Calculated properties

DFT-r2SCAN run on CsTlZrF₆ [P312] finished: mean Bader basin volume (Cs) = 38.7 Å³, mean Bader basin volume (Tl) = 32.1 Å³, mean Bader basin volume (Zr) = 9.9 Å³, mean Bader basin volume (F) = 18.4 Å³